Computed values

At the WC level, Cd₂SrBaF₈ (Cm) shows a heat of formation of -3.23 eV atom⁻¹. According to SevenNet-l3i5 (machine-learned potential), RhCr (Pmma) (remark: without LO-TO splitting) has an ω_max(Γ) of 269 cm^-1. According to DD-r2SCANH+SOC, InLi₂Na₃O₄ (C2) has a calculated VBM–CBM gap of 3.77 eV. According to GFN1-xTB (tight binding), Sn₂SiGe₂ (R3m) has a minimum optical phonon frequency ω_min at the Γ point (imaginary modes negative) of 11.41 cm^-1.